Calculated properties

AlRu6Ti5 (#71), neutral Ru vacancy (next to 1 Al and 7 Ti), 24-atom supercell, referenced to the pure elements by optB88-vdW (remark: doubtful: it includes the strain energy of another functional's geometry) → E_f 2.78 eV
Cd7S2Te5 (R3m), neutral Cd vacancy (site 3 of 7), 42-atom cell, from the pure elements by MACE-MPA-0 (machine-learned potential) → E_f 1.68 eV
La3FeAl2O9 (P-3m1), neutral La vacancy (site 2 of 2), 45-atom cell, from the pure elements by HSE06 hybrid DFT (remark: doubtful: it includes the strain energy of another functional's geometry) → E_f 12.61 eV
ordered CaZn2Ge0.5Si1.5 (#115), neutral Ca vacancy, 30-atom supercell, referenced to the pure elements by r²SCAN+D3(BJ) → E_f 3.12 eV
Br4Cs2I2Pd (#139), neutral I-on-Br antisite defect, 36-atom supercell, referenced to the pure elements by GAM (remark: doubtful: it includes the strain energy of another functional's geometry) → E_f 0.47 eV
NaAlSi (P4/nmm), neutral Si-on-Al antisite, 24-atom cell, from the pure elements by PET-OMAD-S (machine-learned potential) → E_f 0.62 eV
SrPd4Ag (F-43m), neutral Sr vacancy, 24-atom cell, from the pure elements by PET-MAD-S 1.6 (machine-learned potential) → E_f 4.20 eV
GaIrZr4 (#97), neutral Zr vacancy, 24-atom supercell, referenced to the pure elements by HSE06 hybrid DFT (remark: doubtful: it includes the strain energy of another functional's geometry) → E_f 3.16 eV
LuNbO8Si2 (#82), neutral O vacancy (site 1 of 2), 60-atom supercell, referenced to the pure elements by r2SCAN meta-GGA → E_f 5.88 eV
As2In6PSb3 (#8), neutral As vacancy (site 2 of 2), 24-atom supercell, referenced to the pure elements by BEEF-vdW (remark: doubtful: it includes the strain energy of another functional's geometry) → E_f 1.58 eV
V2Mn3CoSi2 (R3m), neutral Mn vacancy (site 1 of 3), 32-atom cell, from the pure elements by r2SCAN meta-GGA (remark: doubtful: a missing or small moment may come from starting with too little spin, or none) → E_f 1.53 eV
AgMgY2 (#225), neutral Ag interstitial, 32-atom supercell, referenced to the pure elements by HSE06 hybrid DFT (remark: doubtful: it includes the strain energy of another functional's geometry) → E_f 1.10 eV